Computed values

According to r²SCAN+U, ZnMnSn2O6 (zinc manganese tin oxide) in R3, #146 has an E_form of -1.9 eV per atom. According to r²SCAN+U+rVV10, Fe9Ti7O24 (iron titanium oxide) in P1, #1 has an E_form of -2.5 eV per atom. According to r2SCAN, Mg2GeSiN4 in Pc, #7 has an E_form of -1.0 eV per atom. According to rev-vdW-DF2, Y5CSe4 in R-3m, #166 has an E_form of -1.6 eV per atom. At the r²SCAN+rVV10 level, gray antimony (Sb) shows an E_form of 0.0 eV per atom. When Sb (amorphous, IV, explosive) is measured, the formation enthalpy is 2.54 kcal/mol (298 K, relative to crystalline Sb III). According to r²SCAN+U, LiTlNiF6 (lithium thallium nickel fluoride) in P4_2nm, #102 has an E_form of -2.4 eV per atom. According to r2SCAN, the Pt-Au compound Pt3Au in Pm-3m, #221 has an E_form of 0.0 eV per atom. According to optB86b-vdW, half-Heusler ZrPtSn has an E_form of -1.0 eV per atom. According to r²SCAN+rVV10, ScSbTe3 in R3m, #160 has an E_form of -0.8 eV per atom. According to r²SCAN+rVV10, CaMg2H6 in P4/mmm has an E_form of -0.4 eV per atom. According to r²SCAN+rVV10, SbAsTe3 in C2/m, #12 has an E_form of -0.1 eV per atom. At the r²SCAN+rVV10 level, BiInSe3 in R3m shows an E_form of -0.6 eV per atom. According to r2SCAN, the Zr-Cu-Zn compound Zr6Cu7Zn16 in Fm-3m, #225 has an E_form of -0.3 eV per atom. At the r2SCAN level, InRuO4 (indium ruthenium oxide) in P2_1/c, #14 shows an E_form of -1.4 eV per atom. At the r2SCAN level, SrCaSi (strontium calcium silicide) in Pnma, #62 shows an E_form of -0.5 eV per atom. According to HSE06, Cu2HgSiTe3Se in Cm, #8 has an E_form of -0.3 eV per atom.